First-principles data

Task: estimate the PBEsol+DMFT result for Ta$_{2}$MoSe$_{4}$Te$_{2}$ (P3m1, trigonal).
Answer: max. long-lived d moment (PM state) 0.120 μ_B, maximum short-time (τ = 0) d-shell moment 1.775 μ_B and m*/m$_{band}$ 1.014